First-principles data

| Crystal | Symmetry | System | experiment | Functional | Remark | Result |
|---|---|---|---|---|---|---|
| In3PAs2 | #44 | - | - | r2SCAN meta-GGA | doubtful: it includes the strain energy of another functional's geometry | formation energy from the elements -0.4 eV atom⁻¹ |
| MgAg | R-3m | - | - | DFT (PBEsol) | - | ΘD (elastic) 240.8 K |
| rock-salt PbSe | Fm-3m | (110) surface, 13.1 Å film | bulk PbSe (rocksalt, Fm-3m): smallest direct gap 0.29 eV (300 K, direct) | r2SCAN meta-GGA | - | calculated direct gap Eg,dir 1.074 eV |
| SrCuSb | #194 | neutral antisite copper on the antimony sublattice, supercell size: 24 atoms | - | r2SCAN meta-GGA | - | mean outward NN displacement Δr around the defect -0.099 Å; largest displacement of a host atom 0.099 Å |
| MnNbO4 | #119 | (100) facet, film 3.9 angstroms in thickness | - | DFT (PBE) | - | surface energy 0.3 J/m² |
| ordered In0.5Ga0.5S | #186 | free-standing 2D crystal, 1-layer | - | PBE+D3 | doubtful | VBM depth below vacuum 6.5 eV |
| ilmenite TiFeO3 | - | (10-11) facet, film 8.3 angstroms in thickness | - | PET-OMat-S (machine-learned potential) | - | surface energy 1.0 J/m² |
| iron trichloride (FeCl3) | - | free-standing 2D crystal | - | LAK | - | max. atomic spin moment ms 4.047 μB |
| diindium pentatelluride (In2Te5) | #87 | - | - | PET-OMat-S (machine-learned potential) | - | incompressibility 15 GPa |
| bulk Janus 3R-MoSSe | - | free-standing 2D crystal, N = 3 layers | - | DFT (PBE) | doubtful | VBM depth below vacuum 3.6 eV |
| Ti2WSi6 | #21 | (001) facet, film 6.5 angstroms in thickness | - | DFT (PBEsol) | - | D(E) averaged from about 0.2 eV below to about 0.2 eV above EF 0.869 states/eV per atom |
| SnPtTeSSe2 | - | neutral antisite selenium on the platinum sublattice in a sheet, supercell size: 36 atoms | - | r2SCAN meta-GGA | doubtful | CBM depth below vacuum 4.4 eV |
| molybdenum monophosphide (MoP) | - | (10-10)-oriented film, ca. 14 Å thick, outermost phosphorus exchanged for carbon | - | DFT (PBE) | - | vacuum work function 4.3 eV |
| rock-salt aluminium arsenide | #225 | - | AlAs (F-43m): density 3.73 g/cm³ (300 K) | DFT (PBEsol) | - | lattice constant a 5.256 Å; D_calc 4.662 g/cm3; average distance from each atom to its closest neighbor 2.628 Å; shortest interatomic distance 2.628 Å |
| NiCu2Zn | #123 | neutral copper vacancy, (001) biaxial strain ε = -1.6%, 32-atom cell, relative to the pure elements | - | DFT (PBEsol) | - | E_form 1.2 eV |
| chalcopyrite cadmium germanium diarsenide | - | (110) facet, film 4.2 angstroms in thickness | - | PBEsol+D3(BJ) | - | CBM depth below vacuum 4.3 eV |